* Cu2SrO4 [I4_1/a], (001) facet, terminated by a half layer of Cu, with 2 O beneath: r²SCAN perpendicular relaxation of the outermost copper atoms away from the slab's central plane -0.71 Å